Q: What does r2SCAN+rVV10 give for the band of the bend of OH bonded to Si (the highest in wavenumber of 3 such; one mode per cell) at the reacting site before the step Mg-O-H* + HfCl4 → Mg-O-HfCl3* + HCl (earlier: MgCp2 binds at O-H and loses Cp as CpH, then H2O replaces the grafted group's Cp with OH, releasing CpH) on α-cristobalite SiO2(101) with 4.9 single silanols per nm² (1.6 nm² cell) (remark: such values missed their lab check in r2SCAN+rVV10; other bonds also changed, which the equation doesn't show)?
A: The ν̃_harm is 1050 1/cm.